## RbTlEr₄Ta₂W₄O₂₄ (space group P1̄)
PBE0 results
remark: 4f moments left out
magnetic moment: 0.0 μB per atom

## MgZn₂As₂ (space group P3̄m1)
HSEsol results
formation energy: -0.4 eV per atom

## CuBe₂AlTe₄ (space group I4̄)
DFT-r2SCAN results
bulk modulus: 58 GPa

## Ca₅Sn₂Ge₂Te₃ (space group P4/mmm)
DFT-r2SCAN results
shear modulus: 21 GPa
Young's modulus: 53 GPa